According to r2SCAN+rVV10, an antiparallel bilayer of CdCl2 on GaSe with its upper layer shifted 5/12 of the cell's long diagonal from AbbA AcB stacking (stacking letters from the bottom up, uppercase anions and lowercase cations, common strained lattice, AbbA BaC at a shift of 1/3) (remark: not checked against measurements) has a stacking energy relative to AbbA BaC of 7.60 meV per unit cell, a vertical distance between the nearest atomic planes of adjacent layers of 3.234 Å and an electrostatic potential difference (vacuum above minus vacuum below) of 42.0 mV. According to r2SCAN+rVV10, HfSSe (S-Hf-Se from the top) on GaSe in the AbbA AcB stacking (stacking listed bottom to top, anions in uppercase, layers strained to a common in-plane lattice constant) (remark: not checked against measurements) has a stacking energy relative to AbbA BaC of 61.94 meV per unit cell, a vertical distance between the nearest atomic planes of adjacent layers of 3.843 Å and an electrostatic potential difference (vacuum above minus vacuum below) of -20.0 mV. According to r2SCAN+rVV10, a bilayer of SnSSe (S-Sn-Se from the bottom) on GaSe in AbbA AcB stacking (sites lettered from the bottom, anions in capitals, strained to a common lattice) (remark: not checked against measurements) has a stacking energy relative to AbbA BaC of 74.01 meV per unit cell, a vertical distance between the nearest atomic planes of adjacent layers of 3.866 Å and an electrostatic potential difference (vacuum above minus vacuum below) of 290.2 mV.